Co(N2H5)2(SO4)2 (P-1): theory against experiment

### Néel temperature
| source | value | notes |
|---|---|---|
| expt. | 1.6 K | triclinic, long-range ordering of weakly coupled chains, heat capacity |
| r2SCAN+U+rVV10 | 1.9 K | calculated |